Computed values

When Ti2Pt2NiCuAl2 (P-4m2) is calculated with r2SCAN, the heat of formation is -0.81 eV/atom.

We ran PET-MAD-S 1.6 (machine-learned potential) on ZrAg3 (P63/mmc) and found that its cell volume per atom is 18.7 Å^3/atom.